Calculated properties

Compound  Symmetry  Case  Theory  Remark  Defect formation enthalpy ΔHf [eV]
orthorhombic Ta₂O₅  Cmmm  neutral V_O (site 1 of 3), oxygen-rich, 28 atoms/cell  SevenNet-0 (machine-learned potential)  -  5.11
Ba2H3NO6  P-62m  neutral Ba vacancy, 24-atom cell, from the pure elements  MACE-MPA-0 (machine-learned potential)  -  8.53
NaSr2O6Cl  Fm-3m  neutral O vacancy, 40-atom cell, from the pure elements  SevenNet-l3i5 (machine-learned potential)  -  -1.59
trigonal GaIn₂P₂As  P3m1  neutral In_As, 24-atom simulation cell, with respect to the elemental phases  PBEsol  doubtful  1.68
rhombohedral Mn₃MgLi₂O₈  R3̄m  neutral V_Mn, 28-atom simulation cell, with respect to the elemental phases  PBE  -  8.76
InGaPAs  R3m  neutral Ga vacancy, 28-atom cell, from the pure elements  PBEsol  doubtful: it includes the strain energy of another functional's geometry  3.82
trigonal WTaN₂  P3m1  neutral W_Ta, in-plane strain: -1.2% biaxial, plane: (0001), cell size: 36 atoms, μi = μi(pure element)  PBEsol  -  1.91
trigonal SnHfS₄  P3m1  neutral V_S (site 3 of 4), 24-atom simulation cell, with respect to the elemental phases  r2SCAN+D3(BJ)  -  4.63
palladinite (PdO)  -  neutral V_O, palladium-rich, 32 atoms/cell  r2SCAN  doubtful: it includes the strain energy of another functional's geometry  1.55
monoclinic Ta₂PdS₃Se₃  Cm  neutral V_S (site 3 of 3), 27-atom simulation cell, with respect to the elemental phases  LDA  doubtful: it includes the strain energy of another functional's geometry  3.06
trigonal VWS₂Se₂  P3m1  neutral Se_S (next to 3 V), 24-atom simulation cell, with respect to the elemental phases  PET-OMat-S (machine-learned potential)  doubtful: it includes the strain energy of another functional's geometry  0.43
Nb2W3  I4/mmm  neutral W vacancy (next to 4 Nb and 4 W), 25-atom cell, W-rich  rev-vdW-DF2  doubtful: it includes the strain energy of another functional's geometry  3.73